First-principles data

yttrium sesquichloride (Y2Cl3) [No. 12]; r2SCAN and r2SCAN+rVV10; maximum polar-mode LO frequency ω_LO 269 cm^-1
Ba3OSe2 [No. 15]; r2SCAN and r2SCAN+rVV10; maximum polar-mode LO frequency ω_LO 422 cm^-1
Ba3In2O5F2 [No. 139]; r2SCAN; maximum polar-mode LO frequency ω_LO 705 cm^-1
Nb2Ru3Si2 (niobium ruthenium silicide) [No. 160]; r2SCAN; maximum polar-mode LO frequency ω_LO 352 cm^-1
AgC2N3 [P3121]; r2SCAN and r2SCAN+rVV10; maximum polar-mode LO frequency ω_LO 2388 cm^-1
Cs2Te3 [Cmc21]; r2SCAN and r2SCAN+rVV10; maximum polar-mode LO frequency ω_LO 167 cm^-1
BaIrSbO6 [P312]; r2SCAN and HSE06; maximum polar-mode LO frequency ω_LO 686 cm^-1
OsSbSe [P21/c]; r2SCAN; maximum polar-mode LO frequency ω_LO 285 cm^-1
normal spinel manganese gallate; PBEsol+U; maximum polar-mode LO frequency ω_LO 639 cm^-1
SrAg2SnS4 (strontium silver tin sulfide) [No. 23]; r2SCAN; maximum polar-mode LO frequency ω_LO 371 cm^-1
Ga2V2O7 (gallium vanadium oxide) [No. 15]; r2SCAN+U and HSE06; maximum polar-mode LO frequency ω_LO 958 cm^-1
Sr2AlO3F [P4/nmm]; r2SCAN; maximum polar-mode LO frequency ω_LO 743 cm^-1
SrCa(CO3)2 [No. 26]; r2SCAN; maximum polar-mode LO frequency ω_LO 1610 cm^-1
Mn2PdO6 (manganese palladium oxide) [No. 12]; r2SCAN+U+rVV10 and HSE06; maximum polar-mode LO frequency ω_LO 700 cm^-1
PbFCl-type calcium fluorochloride; r2SCAN; maximum polar-mode LO frequency ω_LO 440 cm^-1
Gd2Zn(SO4)2(TeO3)2 [No. 2]; r2SCAN and HSE06; maximum polar-mode LO frequency ω_LO 1229 cm^-1
LiH2PO3 [Pna21]; r2SCAN; maximum polar-mode LO frequency ω_LO 2757 cm^-1
Ca3Hf2ZrN6 (calcium hafnium zirconium nitride) [No. 12]; r2SCAN; maximum polar-mode LO frequency ω_LO 614 cm^-1
Sm2ThS5 [Pnma]; r2SCAN; maximum polar-mode LO frequency ω_LO 351 cm^-1
BaSr5O6 (barium strontium oxide) [No. 12]; r2SCAN; maximum polar-mode LO frequency ω_LO 463 cm^-1
NaNdTiO4 (sodium neodymium titanium oxide) [No. 129]; r2SCAN; maximum polar-mode LO frequency ω_LO 913 cm^-1
beryllium sulfide (BeS) [No. 160]; r2SCAN; maximum polar-mode LO frequency ω_LO 674 cm^-1
ScGa2AlO6 [C2/c]; r2SCAN; maximum polar-mode LO frequency ω_LO 816 cm^-1
NaInBr4 (sodium indium bromide) [No. 19]; r2SCAN and r2SCAN+rVV10; maximum polar-mode LO frequency ω_LO 249 cm^-1